Simulation summary

| Compound | Space group | Case | Method | F surface-atom displacement along the outward normal, referenced to the slab center [Å] |
|---|---|---|---|---|
| rhombohedral ordered Zr$_{0.5}$Ti$_{0.5}$F$_3$ | R$\bar{3}$m | (01$\bar{1}$2) face, terminated by F over ZrTiF$_4$ | r2SCAN+U | -0.03 |